First-principles data

DFT-LDA predicts that In2Ga6AsP3Sb4 [Fmm2] (remark: doubtful: it includes the strain energy of another functional's geometry) has an energy relative to the composition-weighted average of InGa3P2Sb2 and InGa3As2Sb2 in their P-4m2 forms of 0.630 meV per atom.

r2SCAN meta-GGA gives MgY2Rh4P3 [C222] an average DOS within approximately ±0.4 eV of the Fermi level of 0.413 states/eV per atom.

MACE-MPA-0 (machine-learned potential) gives TaNiSi [R-3m] a c44 of 36.25 GPa, a ν_H of 0.426, a longitudinal sound velocity v_l (polycrystalline) of 4.633 km s⁻¹, a v_t (polycrystal) of 1.660 km s⁻¹ and a Debye temperature from elastic wave velocities of 226.0 K.

HSE06 hybrid DFT predicts that a neutral Ni vacancy (14-fold site) in Au2Ni3Sn2 [R-3m] (28-atom cell) has an average DOS within approximately ±0.4 eV of the Fermi level of 0.341 states/eV per atom.

r²SCAN+SOC gives Cu substituting for Pt in A15 Mo3Pt [Pm-3n] (1 in 8) an energy of substitution of 0.88 eV.

r²SCAN+SOC predicts that a neutral Rb vacancy in Rb2TcCl6 [Fm-3m] (36-atom cell, from the pure elements) has an energy of formation of 4.41 eV.

HSE06 hybrid DFT gives a (11-20)-oriented surface of SrCuBi [P-6m2] (9.1 Å thick film) a calculated band-gap energy of 0.38 eV.

r2SCAN meta-GGA predicts that neutral antisite palladium on the bismuth sublattice in Pd9AgBi2 [P4/mmm] (24-atom host supercell) has an average outward relaxation of the first-neighbor shell around the defect of -0.037 Å and a largest displacement magnitude among host-lattice atoms of 0.065 Å.